Within r²SCAN molecular dynamics, the recoil ejection of Br from the surface of initially clean asymmetric-dimer Ge(100)-p(2×2) with HBr added to a coverage of 4.7 × 10¹⁴ cm⁻² (outermost Br atom with 1 Br-Ge bond to the surface, recoil along the outward surface normal, 1.28 nm² cell, 0 K) (remark: not checked against measurements) is found to have an estimated outward kinetic energy of the ejected Br atom after a recoil of 3.991 eV of 0.12 eV and an estimated outward kinetic energy of the ejected Br atom after a recoil of 4.921 eV of 1.23 eV.